[HSE06] Al3MgSb3Te3Zn2 (Cm): enthalpy of formation = -0.5 eV per atom